Computed values

DFT (PBEsol) run on NbMoHfC (#187) finished: cell volume per atom = 15 Å³/atom